We ran r2SCAN+rVV10 on a polar Pca2_1 Hf0.5Zr0.5O2(001) slab between the Ti faces of two TiN(111) electrodes shorted together (8 cation planes thick, ordered alloy, rock-salt TiN strained to fit the film, abrupt single-domain model, polarization counted from cubic fluorite, polarized from bottom to top, with one added O atom between cation planes 2 and 3 from the bottom, one per 79 Å², neutral cell, planes counted from the interface that the polarization points away from) (remark: not checked against measurements; the film became distorted at an interface) and found that its DOS(E_F) of cation plane 7 is 0.035 per eV per cation and its DOS(E_F) of cation plane 8 is 0.28 per eV per cation.